BeSiBi2 in #122
functional: SCAN+rVV10
remark: doubtful: the gap is so narrow that the bands may be inverted
conduction-band effective mass: 0.14 mₑ

half-Heusler IrNbGe
functional: AK13
conduction-band effective mass: 0.25 mₑ

Be2Zn2STe3 in P-4m2
functional: PBEsol+D3
conduction-band effective mass: 0.22 mₑ

half-Heusler SnIrTa
functional: r2SCAN
conduction-band effective mass: 0.29 mₑ